Computed values

Calculations on a (100) film of Ca2AlF8 (about 13 Å thick (on the ordered crystal's own axes), with Mg for the outermost Ca) with GGA-PBEsol yield an average nearest-neighbor distance of 1.923 angstrom, a thickness between the outermost atoms of 11.25 angstrom and a nearest-neighbor distance between a substituted site and the rest of the film of 1.869 angstrom.

Calculations on the (11-20) surface plane of rhombohedral sodium mercury phosphide (Na4HgP2) [R-3m] (5.0 Å film) with GGA-PBEsol yield an average nearest-neighbor distance of 2.613 angstrom, an extent of the slab's atomic coordinates along the surface normal of 2.606 angstrom and a shortest interatomic distance d_min of 2.382 angstrom.

With r²SCAN, we obtain for the (110) surface plane of tetragonal intermetallic Sr4Mg3Al [P4/mmm] (8.6 Å film) an average nearest-neighbor distance of 3.477 angstrom, an extent of the slab's atomic coordinates along the surface normal of 5.877 angstrom and a shortest interatomic distance d_min of 3.339 angstrom.

Calculations on the (110) surface plane of cubic intermetallic CrFeCoGa [F-43m] (4.0 Å film) with GGA-PBEsol yield an average nearest-neighbor distance of 2.250 angstrom, an extent of the slab's atomic coordinates along the surface normal of 2.626 angstrom and a shortest interatomic distance d_min of 2.142 angstrom.

Calculations on the (110) surface plane of cubic intermetallic VRuRhZn [F-43m] (6.3 Å film) with r²SCAN yield an average nearest-neighbor distance of 2.490 angstrom, an extent of the slab's atomic coordinates along the surface normal of 4.978 angstrom and a shortest interatomic distance d_min of 2.437 angstrom.

With r²SCAN, we obtain for the (110) surface plane of tetragonal intermetallic RuNi4Al5 [P4/mmm] (4.1 Å film) an average nearest-neighbor distance of 2.451 angstrom, an extent of the slab's atomic coordinates along the surface normal of 2.288 angstrom and a shortest interatomic distance d_min of 2.428 angstrom.

With r²SCAN, we obtain for the (100) surface plane of monoclinic titanium vanadium oxide (TiVO3) [P21/m] (9.1 Å film) an average nearest-neighbor distance of 1.926 angstrom, an extent of the slab's atomic coordinates along the surface normal of 9.855 angstrom and a shortest interatomic distance d_min of 1.768 angstrom.

Calculations on the (010) surface plane of triclinic Br1 F3 Rb1 Sb1 [P-1] (20.4 Å film) with HSE yield an average nearest-neighbor distance of 2.286 angstrom, an extent of the slab's atomic coordinates along the surface normal of 18.88 angstrom and a shortest interatomic distance d_min of 1.926 angstrom.

Calculations on the (110) surface of LiMgPtSb [F-43m] (4.6 Å film) with r²SCAN yield an average nearest-neighbor distance of 2.667 angstrom, an extent of the slab's atomic coordinates along the surface normal of 2.724 angstrom and a shortest interatomic distance d_min of 2.611 angstrom.

With r²SCAN, we obtain for the (110) surface plane of tetragonal intermetallic Mg2ScZn [P4mm] (8.9 Å film) an average nearest-neighbor distance of 2.864 angstrom, an extent of the slab's atomic coordinates along the surface normal of 7.008 angstrom and a shortest interatomic distance d_min of 2.775 angstrom.

Calculations on the (11-20) surface plane of rhombohedral Mg2 Pb3 S4 Se1 [R-3m] (4.0 Å film) with HSE yield an average nearest-neighbor distance of 2.555 angstrom, an extent of the slab's atomic coordinates along the surface normal of 2.041 angstrom and a shortest interatomic distance d_min of 2.461 angstrom.

With r²SCAN, we obtain for the (100) surface of CaTi2Ga4 [I4/mmm] (3.4 Å film) an average nearest-neighbor distance of 2.601 angstrom, an extent of the slab's atomic coordinates along the surface normal of 2.653 angstrom and a shortest interatomic distance d_min of 2.330 angstrom.

With r²SCAN, we obtain for the (100) surface plane of tetragonal tantalum niobium chromium nitride (TaNb2CrN2) [P4/nmm] (7.6 Å film) (remark: doubtful) an average nearest-neighbor distance of 2.078 angstrom, an extent of the slab's atomic coordinates along the surface normal of 6.643 angstrom and a shortest interatomic distance d_min of 1.953 angstrom.

Calculations on the (100) surface plane of orthorhombic chromium aluminum boride (Cr2AlB2) [Cmmm] (5.8 Å film) with GGA-PBEsol yield an average nearest-neighbor distance of 2.000 angstrom, an extent of the slab's atomic coordinates along the surface normal of 4.364 angstrom and a shortest interatomic distance d_min of 1.729 angstrom.

With HSE06+D3, we obtain for orthorhombic O4 Se1 Te1 [Pmc21] (remark: doubtful: two programs disagree under rev-vdW-DF2) an average nearest-neighbor distance of 1.741 angstrom, a length of lattice vector b of 4.252 angstrom, a c-axis lattice parameter of 8.180 angstrom and an average distance d_avg from Se to the 3 nearest atoms of 1.722 angstrom.

Calculations on the (110) surface plane of zircon-type holmium orthovanadate (10.0 Å film) with GGA-PBEsol yield an average nearest-neighbor distance of 1.797 angstrom, an extent of the slab's atomic coordinates along the surface normal of 9.467 angstrom and a shortest interatomic distance d_min of 1.691 angstrom.

With GGA-PBEsol, we obtain for the (010) surface plane of monoclinic uranium silver thallium selenide (UAg2Tl2Se4) [C2/m] (8.3 Å film) an average nearest-neighbor distance of 2.691 angstrom, an extent of the slab's atomic coordinates along the surface normal of 6.643 angstrom and a shortest interatomic distance d_min of 2.529 angstrom.

Calculations on the (001) surface of Ni4InSn6 [I-42m] (9.4 Å film) with r²SCAN yield an average nearest-neighbor distance of 2.563 angstrom, an extent of the slab's atomic coordinates along the surface normal of 8.616 angstrom and a shortest interatomic distance d_min of 2.463 angstrom.

Calculations on the (11-20) surface plane of rhombohedral potassium samarium sulfide (KSmS2) [R-3m] (6.2 Å film) with GGA-PBEsol yield an average nearest-neighbor distance of 2.796 angstrom, an extent of the slab's atomic coordinates along the surface normal of 4.266 angstrom and a shortest interatomic distance d_min of 2.654 angstrom.

Calculations on the (110) surface plane of rock-salt gadolinium phosphide (10.0 Å film) with GGA-PBEsol yield an average nearest-neighbor distance of 2.775 angstrom, an extent of the slab's atomic coordinates along the surface normal of 8.030 angstrom and a shortest interatomic distance d_min of 2.717 angstrom.

With r²SCAN, we obtain for the (001) surface plane of orthorhombic titanium tantalum germanide (TiTa2Ge6) [C222] (6.7 Å film) an average nearest-neighbor distance of 2.599 angstrom, an extent of the slab's atomic coordinates along the surface normal of 4.846 angstrom and a shortest interatomic distance d_min of 2.557 angstrom.

Calculations on the (001) surface plane of monoclinic cobalt diselenide (CoSe2) [C2/m] (8.0 Å film) with r²SCAN yield an average nearest-neighbor distance of 2.298 angstrom, an extent of the slab's atomic coordinates along the surface normal of 7.079 angstrom and a shortest interatomic distance d_min of 2.214 angstrom.

With HSE, we obtain for the (100) surface plane of tetragonal barium aluminum telluride (BaAl2Te4) [P4/nbm] (16.9 Å film) an average nearest-neighbor distance of 2.763 angstrom, an extent of the slab's atomic coordinates along the surface normal of 15.87 angstrom and a shortest interatomic distance d_min of 2.615 angstrom.

Calculations on the (11-20) surface plane of rhombohedral intermetallic IrCo2Pt [R-3m] (4.0 Å film) with r²SCAN yield an average nearest-neighbor distance of 2.451 angstrom, an extent of the slab's atomic coordinates along the surface normal of 2.596 angstrom and a shortest interatomic distance d_min of 2.287 angstrom.